First-principles data

| crystal | symmetry | system | functional | theoretical lowest direct band-gap energy E_dir [eV] | expt. |
|---|---|---|---|---|---|
| aluminum monoselenide | #139 | lattice parameters set to InSe values | DFT (LDA) | 0.609 | - |
| Zn3HgBeTe5 | #44 | - | DD-r2SCANH | 1.950 | - |
| P4N6O | #58 | - | rMGGAC | 5.902 | - |
| SrO | Pm-3m | at 5 GPa | DFT-HSE06 | 4.341 | SrO (phase not stated) at ambient pressure: smallest direct gap = 5.79 eV (2 K, at X) |